crystal & system & method & remark & result \\
\hline
the gas-phase oxidative addition Rh(acac) + H2O → RhH(acac)(OH) & acac: acetylacetonate & ωB97M-V//ωB97X-D3(BJ) & this method missed its lab check on transition metals' reaction enthalpies; a ground state's spin is unsure & ΔH of reaction at 298 K -55.6 kJ mol⁻¹; ΔG_rxn (100 °C, 1 bar) 3.1 kJ mol⁻¹; ΔG_rxn (200 °C, 1 bar) 18.9 kJ mol⁻¹; ΔG_rxn (300 °C, 1 bar) 34.6 kJ mol⁻¹; ΔG_rxn (400 °C, 1 bar) 50.1 kJ mol⁻¹ \\
MoOF4 + CO → MoF4 + CO2 (O transfer, gas phase) & - & PBE0-D3(BJ)//ωB97X-D3(BJ) & the same calculation in ωB97M-V missed its lab check on transition metals' reaction enthalpies & ΔH of reaction at 298 K -5.8 kJ mol⁻¹ \\